Calculated properties

Calculations on monoclinic AcNp$_{2}$Rb$_{3}$Te$_{6}$ in C2/m, No. 12 with r²SCAN+rVV10 yield an atomic volume of 40.2 Å^3/atom. Calculations on hexagonal Ca$_{3}$Ga$_{3}$Ge$_{2}$Ni in P$\bar{6}$2m, No. 189 with DFT-r2SCAN yield an atomic volume of 19.6 Å^3/atom. With DFT-r2SCAN, we obtain for orthorhombic CsNpO$_{6}$V in Imma, No. 74 an atomic volume of 15.8 Å^3/atom. With DFT-r2SCAN, we obtain for orthorhombic Al$_{3}$MnRh$_{4}$ in Pmmm, No. 47 an atomic volume of 13.4 Å^3/atom. With DFT-r2SCAN, we obtain for rhombohedral Mg$_{3}$Rh$_{8}$Y in R3m, No. 160 an atomic volume of 16.3 Å^3/atom. With DFT-r2SCAN, we obtain for NbNi4Ga in C2/m an atomic volume of 12.2 Å^3/atom. With r²SCAN+rVV10, we obtain for trigonal Se$_{4}$Ta$_{3}$Te$_{2}$ in P3m1, No. 156 an atomic volume of 24.8 Å^3/atom. Calculations on tetragonal Au$_{4}$Ba$_{2}$Ge$_{3}$Zn in P$\bar{4}$m2, No. 115 with DFT-r2SCAN yield an atomic volume of 22.6 Å^3/atom. With r²SCAN+rVV10, we obtain for CePmO2I2 in P4mm an atomic volume of 25.3 Å^3/atom. Calculations on monoclinic As$_{2}$O$_{7}$PbRb$_{2}$ in C2/c, No. 15 with DFT-r2SCAN yield an atomic volume of 17.7 Å^3/atom. Calculations on triclinic Cl$_{8}$Hg$_{2}$Pu in P$\bar{1}$, No. 2 with r²SCAN+rVV10 yield an atomic volume of 27.4 Å^3/atom. With DFT-r2SCAN, we obtain for hexagonal GaNbNi$_{6}$ in P$\bar{6}$m2, No. 187 an atomic volume of 11.6 Å^3/atom. With r²SCAN+rVV10, we obtain for orthorhombic Al$_{2}$BaSr in Cmcm, No. 63 an atomic volume of 39.5 Å^3/atom. With r²SCAN+rVV10, we obtain for triclinic C$_{16}$H$_{24}$Mn$_{2}$N$_{2}$O$_{10}$ in P$\bar{1}$, No. 2 an atomic volume of 8.8 Å^3/atom. Calculations on monoclinic Cl$_{8}$HfPbTl$_{2}$ in P2/m, No. 10 with r²SCAN+rVV10 yield an atomic volume of 31.4 Å^3/atom. Calculations on V3(PO4)4 in P21/c with r²SCAN+U yield an atomic volume of 12.5 Å^3/atom.